Crystal & Space group & System & Functional & Remark & Result \\
\hline
Ca₂RuAg₃O₆ & C2/m, monoclinic & Cd_Ag (3-fold site), 1 out of 9 & GAM & not the ground state & total spin moment per cell 8 Bohr magnetons; highest spin moment of any atom 1.984 Bohr magnetons \\
MgHgF2 & R-3m & - & hybrid DFT (HSE06) & - & calculated band gap Eg 0.00 eV \\